Computed values

Task: estimate the GW (G₀W₀@r2SCAN) result for BeHg$_3$S$_4$ (space group I$\bar{4}$2m) (-1% biaxial strain in the (001) plane).
Answer: theoretical bandgap 1.32 eV

Q: What does CAM-B3LYP+SOC give for LaBiAl$_2$O$_6$ (space group R3) (+3% biaxial strain in the (0001) plane)?
A: The theoretical bandgap is 6.72 eV.

Task: estimate the r²SCAN result for K$_2$TeS$_3$ (space group Cc).
Answer: theoretical bandgap 2.80 eV

Task: estimate the DSH result for Rb$_2$LiBi (space group Cmcm).
Answer: theoretical bandgap 1.20 eV

Q: What does DSH give for LiScPtSi (space group F$\bar{4}$3m) (-1% biaxial strain in the (001) plane)?
A: The theoretical bandgap is 1.35 eV.

Q: What does HSE give for KBrCl$_2$ (space group R$\bar{3}$m) (on the lattice of RbBrCl2)?
A: The theoretical bandgap is 3.67 eV.

Q: What does GGA-PBEsol give for InGaZnO$_4$ (space group R3m) (-1% biaxial strain in the (0001) plane)?
A: The theoretical bandgap is 1.15 eV.
Experiment gives unstrained InGaZnO4 (R-3m) a band gap of 3.5 eV (single crystal).

Q: What does HISS give for Ga$_2$In$_2$TeS$_3$Se$_2$ (space group P1)?
A: The theoretical bandgap is 2.62 eV.

Task: estimate the BEEF-vdW result for Ir$_2$Pt (space group Immm).
Answer: theoretical bandgap 0.00 eV

Q: What does HSE give for MgBeZn$_2$Te$_4$ (space group R3m) (-2.4% biaxial strain in the (10-10) plane, other dimensions held)?
A: The theoretical bandgap is 2.67 eV.

Task: estimate the DD-PBE0 result for NbS2IBr (space group P-1).
Answer: theoretical bandgap 2.49 eV

Task: estimate the GW (G₀W₀@r2SCAN) result for Li$_2$Na$_2$HfTe$_4$ (space group C222).
Answer: theoretical bandgap 4.66 eV

Q: What does GGA-PBEsol give for Ag$_2$Au$_2$SnPbO$_4$ (space group C2)?
A: The theoretical bandgap is 0.42 eV.

Task: estimate the HSE result for Y$_2$RuZn$_2$ (space group I4/mmm).
Answer: theoretical bandgap 0.00 eV

Q: What does optB88-vdW give for Ta3Mo2 (space group R-3m)?
A: The theoretical bandgap is 0.00 eV.

Task: estimate the HSE result for Ga$_2$InAsSb$_2$ (space group Imm2) (+3% uniaxial strain along [001]).
Answer: theoretical bandgap 0.15 eV